First-principles data

crystal & space group & case & method & remark & equilibrium activation energy for diffusion by the Rh vacancy mechanism, relative to its most stable site (Rh-rich limit) [eV] & equilibrium activation energy for diffusion by the Rh vacancy mechanism, relative to its most stable site (Al-rich limit) [eV] \\
\hline
RhAl & Pm-3m & dissolved Si, rich limits set by the pure elements or spontaneous vacancies, ignoring other compounds & PBEsol on r2SCAN geometries & the same calculation in r2SCAN missed its lab check; this route is in doubt & 9.45 & 3.65 \\